Computed values

mBEEF gives Cd₂MgS₂Te [Imm2] a heat of formation of -0.89 eV atom⁻¹.
DFT-PBEsol gives Ba3Au2Cd2As4 [P-3m1] a heat of formation of -0.81 eV atom⁻¹.
DFT-HSE06 predicts that PbGe₃ [I-42d] has a heat of formation of 0.16 eV atom⁻¹.
RPA@r2SCAN gives Hf₂Ru [P-3m1] a heat of formation of -0.32 eV atom⁻¹.
MACE-MPA-0 (machine-learned potential) predicts that Sr₂CdTeO₆ [Fm-3m] has a heat of formation of -2.05 eV atom⁻¹.
rVV10 predicts that Sr₂AgZn [Amm2] (remark: doubtful: it includes the strain energy of another functional's geometry) has a heat of formation of -0.30 eV atom⁻¹.
DFT-r2SCAN gives KNaCdTe₂ [I-4m2] a heat of formation of -0.94 eV atom⁻¹.
DFT-HSE06 gives Mo₃Ni₂ [C2/m] a heat of formation of 0.10 eV atom⁻¹.
DFT (LDA) gives Mg₂GaSi [Amm2] a heat of formation of -0.14 eV atom⁻¹.
DFT-PBEsol predicts that AgHgAlTe₃ [Cm] has a heat of formation of -0.23 eV atom⁻¹.
DFT-r2SCAN gives Ca₂LaY [P4mm] a heat of formation of 0.05 eV atom⁻¹.
DFT (LDA) predicts that Zr₂B [R3m] (remark: doubtful: it includes the strain energy of another functional's geometry) has a heat of formation of -0.47 eV atom⁻¹.
DFT-PBEsol gives Ag2HgSiS3Se [Cm] a heat of formation of -0.32 eV atom⁻¹.
RPA@r2SCAN gives LiMg₂NS [P4/mmm] a heat of formation of -1.19 eV atom⁻¹.
PET-MAD-S 1.6 (machine-learned potential) gives CaZn4Se5 [I-4m2] a heat of formation of -1.06 eV atom⁻¹.
PET-OMAD-S (machine-learned potential) predicts that Ta5Zn [P-62m] has a heat of formation of 0.21 eV atom⁻¹.
MACE-MPA-0 (machine-learned potential) predicts that Cu2CdSiTe3Se [Cm] has a heat of formation of -0.25 eV atom⁻¹.
DFT-r2SCAN gives In2CS [P-4m2] a heat of formation of 0.03 eV atom⁻¹.
DFT-HSE06 gives CuAgZnSnS₄ [I-4] a heat of formation of -0.53 eV atom⁻¹.
DFT-r2SCAN predicts that Zr₃MoAu₂ [P4/mmm] has a heat of formation of -0.42 eV atom⁻¹.
MACE-MPA-0 (machine-learned potential) predicts that SnGe₂SiO₈ [P2/m] has a heat of formation of -1.97 eV atom⁻¹.
RPA@r2SCAN predicts that Na₂SnF₆ (sodium hexafluorostannate) [P-31m] has a heat of formation of -2.89 eV atom⁻¹.
AM05 predicts that MgSc2Pd3 [P4/mmm] (remark: doubtful: it includes the strain energy of another functional's geometry) has a heat of formation of -0.83 eV atom⁻¹.
SevenNet-0 (machine-learned potential) gives Ba₃InO [Pm-3m] a heat of formation of -1.30 eV atom⁻¹.
BEEF-vdW gives Y₄Zr [I4/m] a heat of formation of 0.09 eV atom⁻¹.
optB86b-vdW predicts that Sr₃GaPO₃ [P6₃/mmc] (remark: doubtful: it includes the strain energy of another functional's geometry) has a heat of formation of -2.05 eV atom⁻¹.
vdW-DF predicts that Hf₂TaNbS₄Se₄ [C2/m] (remark: doubtful: it includes the strain energy of another functional's geometry) has a heat of formation of -1.25 eV atom⁻¹.
SevenNet-0 (machine-learned potential) predicts that Ag₃ZrF₇ [Cm] has a heat of formation of -2.19 eV atom⁻¹.
DFT-PBEsol predicts that HfTiSi [I4/mmm] has a heat of formation of -0.78 eV atom⁻¹.
SOGGA predicts that Sc₂SbS [R-3m] has a heat of formation of -1.43 eV atom⁻¹.
DFT-PBEsol predicts that ZrTa₃Ge₂ [Fmm2] has a heat of formation of -0.45 eV atom⁻¹.
DFT-r2SCAN gives Pd₃Ni₃Cu₂AuIn₃ [P-1] a heat of formation of -0.22 eV atom⁻¹.